mBJ run on monoclinic SnMg2GeN4 in Pc, -1% (001) biaxial strain finished: direction-averaged hole mass mh (harmonic mean) = 0.711 m₀
DFT (PBEsol) run on trigonal ScLaO3 in P3m1 finished: direction-averaged hole mass mh (harmonic mean) = 1.968 m₀